{"compound": "FeCo6P4", "space_group": "P-6m2", "system": "substitutional Pt on the Co site (PtCo) (4-fold site), 1 in 18", "method": "PBEsol", "remark": "not the ground state", "substitution energy E_sub [eV]": 0.89}
{"compound": "Ag3AuSe2", "space_group": "R32", "system": "substitutional Cd on the Au site (CdAu), 1 in 4", "method": "HSE06", "substitution energy E_sub [eV]": 0.54}
{"compound": "Cu2HgSiS4", "space_group": "Pmn21", "system": "Sb substituting for S (site 3 of 3), 1 in 16", "method": "HSE06", "substitution energy E_sub [eV]": 2.21}
{"compound": "Y2GaTe", "space_group": "R-3m", "system": "substitutional Lu on the Y site (LuY), 1 in 14", "method": "r2SCAN+SOC", "remark": "doubtful: it includes the strain energy of another functional's geometry", "substitution energy E_sub [eV]": 0.35}
{"compound": "Ca2Cu3Ga2", "space_group": "C2/m", "system": "Sn substituting for Ga, 1 in 8", "method": "HSE06", "remark": "doubtful: it includes the strain energy of another functional's geometry", "substitution energy E_sub [eV]": -0.04}
{"compound": "TiAl2", "space_group": "I4/mmm", "system": "substitutional Pb on the Al site (PbAl), 1 in 18", "method": "WC", "remark": "doubtful: it includes the strain energy of another functional's geometry", "substitution energy E_sub [eV]": 1.56}
{"compound": "TiAl3-type Pd3In", "space_group": "I4/mmm", "system": "substitutional Sc on the Pd site (ScPd) (site 2 of 2), 1 in 24", "method": "HSE06", "remark": "doubtful: it includes the strain energy of another functional's geometry", "substitution energy E_sub [eV]": -1.47}
{"compound": "Zr2ZnN", "space_group": "R-3m", "system": "Ti substituting for Zr, 1 in 14", "method": "PBEsol", "substitution energy E_sub [eV]": -0.09}
{"compound": "ZrIBr2", "space_group": "Amm2", "system": "substitutional S on the Br site (SBr) (site 1 of 3), 1 in 16", "method": "r2SCAN+D3(BJ)", "substitution energy E_sub [eV]": 0.01}
{"compound": "γ-Nb4N3", "space_group": "I4/mmm", "system": "Na substituting for Nb (5-fold site), 1 in 20", "method": "PBEsol", "substitution energy E_sub [eV]": 1.79}
{"compound": "CuMn2Sn2", "space_group": "P2/c", "system": "substitutional Bi on the Sn site (BiSn) (6-fold site), 1 in 12", "method": "HSE06", "remark": "doubtful: it includes the strain energy of another functional's geometry", "substitution energy E_sub [eV]": 0.16}
{"compound": "Ag3Cu2NiSn2", "space_group": "P-4m2", "system": "Co substituting for Ni, 1 in 4", "method": "r²SCAN", "substitution energy E_sub [eV]": 0.92}
{"compound": "L1₁-ordered PtCu", "system": "substitutional Cr on the Cu site (CrCu), 1 in 16", "method": "HSE06", "substitution energy E_sub [eV]": -0.19}
{"compound": "Sn2TiO4", "space_group": "P42/mbc", "system": "Li substituting for Sn, 1 in 8", "method": "PBEsol", "substitution energy E_sub [eV]": -0.82}
{"compound": "beta-Li3TaO4", "system": "substitutional Re on the Ta site (ReTa), 1 in 4", "method": "r²SCAN", "substitution energy E_sub [eV]": 5.82}
{"compound": "K2YScTe4", "space_group": "P2/m", "system": "substitutional P on the Te site (PTe) (next to 3 K, 1 Sc and 2 Y), 1 in 16", "method": "PBEsol", "remark": "doubtful", "substitution energy E_sub [eV]": 1.48}
{"compound": "HfW3N2", "space_group": "P4mm", "system": "substitutional O on the N site (ON) (next to 4 Hf and 2 W), 1 in 8", "method": "HSE06", "substitution energy E_sub [eV]": -1.39}
{"compound": "Mn2Cr3GaS8", "space_group": "R-3m", "system": "substitutional Cu on the Mn site (CuMn), 1 in 4", "method": "PBEsol", "substitution energy E_sub [eV]": 0.33}
{"compound": "V3Ga2C", "space_group": "P4132", "system": "substitutional In on the Ga site (In_Ga), 1 in 8", "method": "SevenNet-0+D3(BJ) (machine-learned potential)", "substitution energy E_sub [eV]": 1.10}
{"compound": "ScSbO4", "space_group": "C2/c", "system": "N substituting for O (next to 2 Sb and 1 Sc), 1 in 16", "method": "MACE-MPA-0 (machine-learned potential)", "substitution energy E_sub [eV]": 4.69}
{"compound": "In7P2Sb5", "space_group": "P1", "system": "Te substituting for Sb (site 5 of 5), 1 in 10", "method": "LDA", "remark": "doubtful: it includes the strain energy of another functional's geometry", "substitution energy E_sub [eV]": -0.01}
{"compound": "Cd2ZnSSe2", "space_group": "Pm", "system": "substitutional Te on the Se site (TeSe) (site 3 of 4), 1 in 8", "method": "r2SCAN+D3(BJ)+SOC", "remark": "doubtful: it includes the strain energy of another functional's geometry", "substitution energy E_sub [eV]": 0.68}
{"compound": "MgCd3Hg2S6", "space_group": "Cm", "system": "substitutional Al on the Hg site (AlHg) (site 1 of 2), 1 in 6", "method": "HSE06", "remark": "doubtful: it includes the strain energy of another functional's geometry", "substitution energy E_sub [eV]": -1.31}
{"compound": "HfNb4MoN6", "space_group": "R3", "system": "P substituting for N (site 1 of 2), 1 in 24", "method": "HSE06", "remark": "doubtful: it includes the strain energy of another functional's geometry", "substitution energy E_sub [eV]": 3.63}
{"compound": "Ca3Pd4Al4", "space_group": "I-42m", "system": "substitutional Ni on the Pd site (NiPd), 1 in 12", "method": "r2SCAN+rVV10", "substitution energy E_sub [eV]": 1.07}
{"compound": "K3H2F", "space_group": "Immm", "system": "substitutional O on the F site (OF), 1 in 5", "method": "r2SCAN+rVV10", "substitution energy E_sub [eV]": 4.12}
{"compound": "rock-salt ScSe", "space_group": "Fm-3m", "system": "Na substituting for Sc, 1 in 16", "method": "BEEF-vdW", "substitution energy E_sub [eV]": -0.26}
{"compound": "PdRuF6", "space_group": "R-3", "system": "substitutional Cr on the Ru site (CrRu), 1 in 4", "method": "PBEsol", "substitution energy E_sub [eV]": -3.83}
{"compound": "TaSn4S6Se4", "space_group": "P3m1", "system": "In substituting for Sn (site 2 of 4), 1 in 12", "method": "HSE06+D3(BJ)", "substitution energy E_sub [eV]": 0.88}
{"compound": "MgScZr2C", "space_group": "P4/mmm", "system": "N substituting for C, 1 in 6", "method": "r²SCAN", "substitution energy E_sub [eV]": -2.16}
{"compound": "In6NPAs4", "space_group": "C2", "system": "substitutional Cd on the In site (CdIn) (site 3 of 3), 1 in 24", "method": "PET-OMat-S (machine-learned potential)", "substitution energy E_sub [eV]": 0.59}
{"compound": "In3Al4As4Sb3", "space_group": "Cm", "system": "substitutional Ge on the Al site (GeAl) (site 4 of 4), 1 in 12", "method": "LDA", "remark": "doubtful: it includes the strain energy of another functional's geometry", "substitution energy E_sub [eV]": 1.00}